At the PBEsol level, a two-dimensional (2D) nanosheet of BiSb3Se2Te4 (-0.8% in-plane uniaxial strain perpendicular to the shortest lattice vector) shows an energy relative to the unstrained structure of 0.496 meV/atom and a σ2D (uniaxial, tensile positive) of -0.523 N/m.
At the MACE-MPA-0 (machine-learned potential) level, Ti5Al2C3 (No. 166) (ε_biax = -1% in the (0001) plane) shows an energy relative to the unstrained structure of 3.173 meV/atom and an avg. in-plane stress (+ = tension) of -3.933 GPa.
At the LDA level, WMo3Se8 (No. 187) (ε_biax = +1% in the (0001) plane) shows an energy relative to the unstrained structure of 2.591 meV/atom and an avg. in-plane stress (+ = tension) of 2.306 GPa.
According to PET-OMAD-S (machine-learned potential), Li2AuAgSn2 (P-6m2) (-2% biaxial strain in the (0001) plane) has an energy relative to the unstrained structure of 8.779 meV/atom and an avg. in-plane stress (+ = tension) of -3.892 GPa.
At the PBE level, trigonal PtBi2 (No. 157) (ε_biax = -2% in the (0001) plane) (remark: doubtful) shows an energy relative to the unstrained structure of 7.020 meV/atom.
At the PET-MAD-S 1.6 (machine-learned potential) level, ZrN (No. 194) (ε_biax = -3% in the (0001) plane) shows an energy relative to the unstrained structure of 38.46 meV/atom and an avg. in-plane stress (+ = tension) of -17.78 GPa.
At the LDA level, CdZnGe4O10 (No. 38) (ε_biax = -2.4% in the (001) plane) (remark: doubtful: it relaxed to a cell whose proportions differ from the given one's by over 8%) shows an energy relative to the unstrained structure of 9.018 meV/atom and an avg. in-plane stress (+ = tension) of -5.545 GPa.
At the PBE level, β-Si3N4 (ε_[0001] = +1.5%, uniaxial) shows an energy relative to the unstrained structure of 3.514 meV/atom and a uniaxial stress (+ tensile, − compressive) of 7.033 GPa.
At the PBE level, Ba2TiSnO6 (P4/mmm) (-1% biaxial strain in the (110) plane) shows an energy relative to the unstrained structure of 2.836 meV/atom and an avg. in-plane stress (+ = tension) of -3.310 GPa.
According to PBEsol, CdAl2Se2Te2 (C2) (+3% biaxial strain in the (001) plane, other dimensions held) has an energy relative to the unstrained structure of 12.00 meV/atom and an avg. in-plane stress (+ = tension) of 2.168 GPa.
According to PET-MAD-S 1.6 (machine-learned potential), HfZrO4 (No. 7) (-4.5% biaxial strain in (001), no Poisson relaxation) has an energy relative to the unstrained structure of 87.03 meV/atom and an avg. in-plane stress (+ = tension) of -30.52 GPa.
At the GFN1-xTB (tight binding) level, SiGe (P3m1) (+2% biaxial strain in the (0001) plane) shows an energy relative to the unstrained structure of 8.875 meV/atom and an avg. in-plane stress (+ = tension) of 2.970 GPa.
At the LDA level, Mo3VS7Se (No. 156) (-1.5% biaxial strain in (0001), no Poisson relaxation) (remark: doubtful) shows an energy relative to the unstrained structure of 7.205 meV/atom and an avg. in-plane stress (+ = tension) of -4.555 GPa.
According to PBE, ScInN2 (No. 123) (ε_[001] = -1.5%, uniaxial) has an energy relative to the unstrained structure of 1.964 meV/atom and a uniaxial stress (+ tensile, − compressive) of -3.353 GPa.
According to SevenNet-l3i5+D3(BJ) (machine-learned potential), ZnSn3O4 (No. 107) (ε_[001] = +1%, uniaxial) has an energy relative to the unstrained structure of 0.150 meV/atom and a uniaxial stress (+ tensile, − compressive) of 0.275 GPa.
According to PET-MAD-S 1.6 (machine-learned potential), WMo (No. 74) (ε_[010] = +2.4%, uniaxial) has an energy relative to the unstrained structure of 7.593 meV/atom and a uniaxial stress (+ tensile, − compressive) of 6.413 GPa.